Calculated properties

* trigonal ordered Ga0.5Al0.5N (P3m1): hybrid DFT (HSE06) density-of-states mass of the holes in HSE06 2.19 mₑ, complexity factor of the holes in HSE06 1.6, hole mass in HSE06, in the lightest direction 1.30 mₑ, hole mass in HSE06, in the heaviest direction 3.23 mₑ, least vertical distance from the holes' band to the next, near its edge, in HSE06 0.01 eV, assured complexity factor of the holes in HSE06 1.6
* Fe2Ga3Ge (Fd-3m): DFT (r2SCAN) density 7.76 g/cm³, energy above competing phases 194 meV/atom, cohesive energy 3.52 eV/atom
* orthorhombic TaMoBeB (Amm2): DFT (r2SCAN) magnetic moment 0.00 μB per atom
* monoclinic K2AsTe3 (P21/c): Meep, on r2SCAN+rVV10 with the gap of HSE06 wire-grid extinction ratio at 193 nm 24.4 dB, wire-grid transmittance at 193 nm 28 %